First-principles data

[rSCAN] cubic magnesium silicide(311) surface, t_film = 5.7 Å (remark: doubtful: it includes the strain energy of another functional's geometry): surface energy γ = 1.29 J/m2
[HISS] hexagonal Au6Ba2Sr(10-10) surface in P6/mmm, t_film = 7.1 Å (remark: doubtful: it includes the strain energy of another functional's geometry): surface energy γ = 0.69 J/m2
[DFT-r2SCAN] BaScAu in P4/nmm, (100) surface, 12.0 Å film: surface energy γ = 0.74 J/m2
[DFT-PBEsol] orthorhombic Cu2La2O5(010) surface in Pbam, t_film = 10.4 Å: surface energy γ = 0.65 J/m2
[MS-B86bl] tetragonal Cu2PSe4(101) surface in I-42m, t_film = 4.8 Å (remark: doubtful: it includes the strain energy of another functional's geometry): surface energy γ = 0.09 J/m2
[DFT-HSE06] Ti2TaCo3 in Imma, (001) surface, 5.9 Å film (remark: doubtful: it includes the strain energy of another functional's geometry): surface energy γ = 2.63 J/m2
[vdW-DF-cx] tetragonal GeLaNPd(100) surface in P4/nmm, t_film = 5.9 Å (remark: doubtful: it includes the strain energy of another functional's geometry): surface energy γ = 1.39 J/m2
[DFT-PBEsol] monoclinic LaP2Sb(010) surface in Cm, t_film = 7.9 Å (remark: doubtful: the cells may differ in a second way, such as a distortion that only some of them made, so their differences needn't come from the stated change): surface energy γ = 0.88 J/m2
[r2SCAN+rVV10] cubic CrH6Sc2(111) surface in Fm-3m, t_film = 15.0 Å (remark: doubtful: it includes the strain energy of another functional's geometry): surface energy γ = 1.25 J/m2
[HISS] monoclinic rubidium tin trichloride (RbSnCl3) in P21/m, (100) surface, t_film = 10.9 Å (remark: doubtful: it includes the strain energy of another functional's geometry): surface energy γ = 0.09 J/m2
[DFT (LDA)] UPtAl in P-62m, (10-10) surface, 5.9 Å film (remark: doubtful: it includes the strain energy of another functional's geometry): surface energy γ = 2.04 J/m2
[vdW-DF2] C14 Cr2Ti(10-10) surface in P63/mmc, t_film = 12.5 Å (remark: doubtful: it includes the strain energy of another functional's geometry): surface energy γ = 2.44 J/m2
[r2SCAN+D3(BJ)] In2PSb in P21/m, (010) surface, 11.0 Å film (remark: doubtful: it includes the strain energy of another functional's geometry): surface energy γ = 0.58 J/m2
[MACE-MPA-0 (machine-learned potential)] tetragonal Ca3Pd2(101) surface in P4/mbm, t_film = 14.5 Å: surface energy γ = 0.71 J/m2
[PET-OMat-S (machine-learned potential)] rhombohedral AsLaSbY(11-20) surface in R3m, t_film = 10.8 Å: surface energy γ = 1.02 J/m2
[optB88-vdW] orthorhombic NSc2Zn(001) surface in Cmcm, t_film = 6.6 Å (remark: doubtful: it includes the strain energy of another functional's geometry): surface energy γ = 1.67 J/m2
[DFT-HSE06] tetragonal Al2Pd5Y(100) surface in I4/mmm, t_film = 4.1 Å (remark: doubtful: it includes the strain energy of another functional's geometry): surface energy γ = 1.52 J/m2
[DFT-PBEsol] orthorhombic CSi4Sn(100) surface in Imm2, t_film = 5.4 Å: surface energy γ = 0.98 J/m2
[TM] Sc2TiB6 in P6/mmm, (10-10) surface, 9.3 Å film (remark: doubtful: it includes the strain energy of another functional's geometry): surface energy γ = 3.35 J/m2
[DFT-PBEsol] monoclinic SeTe2Zn3(010) surface in Cc, t_film = 6.3 Å: surface energy γ = 0.38 J/m2
[HISS] Rh3Pt in P63/mmc, (0001) surface, 8.8 Å film (remark: doubtful: it includes the strain energy of another functional's geometry): surface energy γ = 1.87 J/m2
[DFT-PBEsol] trigonal Al2In2N3P(11-20) surface in P3m1, t_film = 8.5 Å: surface energy γ = 0.50 J/m2
[DFT-PBEsol] tetragonal CdK2S4Sn(100) surface in I-4, t_film = 10.9 Å: surface energy γ = 0.25 J/m2
[MACE-MPA-0 (machine-learned potential)] FeTa2O6 in C2/m, (010) surface, 3.8 Å film: surface energy γ = 0.69 J/m2